r2SCAN with spin–orbit coupling gives conduction electrons in tetragonal CsAuBr₃ perovskite (remark: The undoped crystal's own electrons and holes change the coefficient by 10 μV/K or more up to 10¹⁹ per cm³ at 600 K and up to 10¹⁹ at 900 K, and the second set's often at heavier doping and lower temperature too. Those values hang on the gap, and on giving electrons and holes the same relaxation time. r2SCAN usually makes a gap too narrow. HSE06 gives these bands a gap of 0.72 eV) a Seebeck coefficient at 300 K (doping 1e+18 per cm³) of -494 μV/K, a Seebeck coefficient at 300 K (doping 1e+19 per cm³) of -296 μV/K, a Seebeck coefficient at 300 K (doping 1e+20 per cm³) of -107 μV/K and a Seebeck coefficient at 300 K (doping 1e+21 per cm³) of -16 μV/K.
r2SCAN with spin–orbit coupling gives holes in the valence band of SrZnSe<sub>2</sub>O<sub>8</sub> in R-3 (remark: The holes are so heavy that they may hop rather than move in bands, which the calculation assumes) a Seebeck coefficient at 300 K (doping 1e+18 per cm³) of 818 μV/K, a Seebeck coefficient at 300 K (doping 1e+19 per cm³) of 620 μV/K, a Seebeck coefficient at 300 K (doping 1e+20 per cm³) of 421 μV/K and a Seebeck coefficient at 300 K (doping 1e+21 per cm³) of 222 μV/K.
r2SCAN with spin–orbit coupling gives holes in the valence band of WTe<sub>2</sub> (tungsten telluride) in P-6m2 (remark: The undoped crystal's own electrons and holes change the coefficient by 10 μV/K or more up to 10¹⁹ per cm³ at 900 K, and the second set's often at heavier doping and lower temperature too. Those values hang on the gap, and on giving electrons and holes the same relaxation time. r2SCAN usually makes a gap too narrow) a Seebeck coefficient at 300 K (doping 1e+18 per cm³) of 446 μV/K, a Seebeck coefficient at 300 K (doping 1e+19 per cm³) of 257 μV/K, a Seebeck coefficient at 300 K (doping 1e+20 per cm³) of 110 μV/K and a Seebeck coefficient at 300 K (doping 1e+21 per cm³) of 31 μV/K.
r2SCAN with spin–orbit coupling gives conduction electrons in chalcopyrite zinc silicon nitride a Seebeck coefficient at 300 K (doping 1e+18 per cm³) of -386 μV/K, a Seebeck coefficient at 300 K (doping 1e+19 per cm³) of -206 μV/K and a Seebeck coefficient at 300 K (doping 1e+20 per cm³) of -76 μV/K.
HSE06 with spin–orbit coupling predicts that electrons in IrSiS in P21/c has a Seebeck coefficient at 300 K (doping 1e+18 per cm³) of -628 μV/K, a Seebeck coefficient at 300 K (doping 1e+19 per cm³) of -430 μV/K, a Seebeck coefficient at 300 K (doping 1e+20 per cm³) of -238 μV/K and a Seebeck coefficient at 300 K (doping 1e+21 per cm³) of -78 μV/K.
r2SCAN with spin–orbit coupling gives electrons in Sr3Al2Si2 in Immm (remark: The undoped crystal's own electrons and holes change the coefficient by 10 μV/K or more up to 10²¹ per cm³ at 300 K, up to 10²¹ at 600 K and up to 10²¹ at 900 K, and the second set's often at heavier doping and lower temperature too. Those values hang on the overlap, and on giving electrons and holes the same relaxation time. r2SCAN can close a real gap. HSE06 gives these bands no gap) a Seebeck coefficient at 300 K (doping 1e+18 per cm³) of -2 μV/K, a Seebeck coefficient at 300 K (doping 1e+19 per cm³) of -2 μV/K, a Seebeck coefficient at 300 K (doping 1e+20 per cm³) of -2 μV/K and a Seebeck coefficient at 300 K (doping 1e+21 per cm³) of -1 μV/K.
r2SCAN with spin–orbit coupling predicts that holes in the valence band of La<sub>3</sub>Si<sub>3</sub>Cl<sub>2</sub> in C2/m (remark: The undoped crystal's own electrons and holes change the coefficient by 10 μV/K or more up to 10²¹ per cm³ at 300 K, up to 10²¹ at 600 K and up to 10²¹ at 900 K, and the second set's often at heavier doping and lower temperature too. Those values, of which some even have their sign reversed, hang on the overlap, and on giving electrons and holes the same relaxation time. r2SCAN can close a real gap. HSE06 gives these bands no gap) has a Seebeck coefficient at 300 K (doping 1e+18 per cm³) of -6 μV/K, a Seebeck coefficient at 300 K (doping 1e+19 per cm³) of -6 μV/K, a Seebeck coefficient at 300 K (doping 1e+20 per cm³) of -6 μV/K and a Seebeck coefficient at 300 K (doping 1e+21 per cm³) of -15 μV/K.
HSE06 with spin–orbit coupling gives holes in the valence band of TaGaF<sub>6</sub> in Fm-3m a Seebeck coefficient at 300 K (doping 1e+18 per cm³) of 628 μV/K, a Seebeck coefficient at 300 K (doping 1e+19 per cm³) of 430 μV/K, a Seebeck coefficient at 300 K (doping 1e+20 per cm³) of 238 μV/K and a Seebeck coefficient at 300 K (doping 1e+21 per cm³) of 87 μV/K.